{"formula": "wurtzite-phase AlN in which 25% of the cations are replaced by magnesium and 25% by zirconium, with every second basal cation layer left undoped", "case": "free of stress, Al24Mg12Zr12N48 per cell, coherent 180° polarization switching through the hexagonal layered form", "xc": "HSE06 on r²SCAN+rVV10 geometries", "computed bandgap (at the transition state) [eV]": 2.73}
{"formula": "tetragonal P42/nmc ZrO2 in which N replaces 3.12% and F replaces 3.12% of the anions", "case": "Zr32O60N2F2 supercell, zero stress", "xc": "HSE06 on r²SCAN+rVV10 geometries", "remark": "not checked against measurements", "computed bandgap (counting any defect levels) [eV]": 5.12}
{"formula": "antipolar Pbca phase of ZrO2 with Ge and Sn substituted on 3.12% and 3.12% of the cation sites, respectively", "case": "fully relaxed Zr30GeSnO64 supercell, one special quasi-random structure", "xc": "PBEsol", "remark": "not checked against measurements", "computed bandgap (counting any defect levels) [eV]": 3.29}
{"formula": "BaTiO3 in the perovskite structure with 1 Y and 1 Al substituting for Ba and Ti, respectively, per 8 f.u.", "case": "Cm (No. 8), one SQS, σij = 0", "xc": "HSE06 on r²SCAN+rVV10 geometries", "remark": "not checked against measurements", "computed bandgap [eV]": 3.63}
{"formula": "two-layer PtSSe on PtS2 heterostructure in the AbC BaC stacking, with S-Pt-Se sequence from the bottom in the top layer", "case": "site order bottom to top, uppercase = anion, coherently strained layers", "xc": "HSE06 on r²SCAN+rVV10 geometries", "remark": "not checked against measurements", "computed bandgap [eV]": 1.66}
{"formula": "antipolar Pbca phase of ZrO2 with Ga and V substituted on 3.12% and 3.12% of the cation sites, respectively", "case": "fully relaxed Zr30GaVO64 supercell, one special quasi-random structure", "xc": "HSE06 on r²SCAN+rVV10 geometries", "remark": "not checked against measurements", "computed bandgap (counting any defect levels) [eV]": 3.20}
{"formula": "polar orthorhombic (Pca21) HfO2 with Cr on 12.5% of the cation sites and compensating vacancies on 3.12% of the O sites", "case": "no applied stress, one quasirandom Hf28Cr4O62 supercell, lowest-energy route found for polarity inversion of 32 f.u., path unconstrained", "xc": "HSE06 on r²SCAN+rVV10 geometries", "remark": "the saddle is unconfirmed", "computed bandgap (at the transition state) [eV]": 3.31}
{"formula": "layered hexagonal phase of ZnS with a cadmium cation fraction of 8.33%, constrained to stay flat", "case": "fully relaxed Zn44Cd4S48 supercell, one special quasi-random structure", "xc": "HSE06 on r²SCAN+rVV10 geometries", "remark": "this method missed its lab check", "computed bandgap (counting any defect levels) [eV]": 2.57}